crystal  space group  method  energy of mixing ΔE<sub>mix</sub> (reference states: AlSn<sub>3</sub>C<sub>3</sub>N and AlGe<sub>3</sub>C<sub>3</sub>N, both in space group Pm) [meV atom⁻¹]
AlC<sub>3</sub>Ge<sub>2</sub>NSn  Pm  LDA  44.10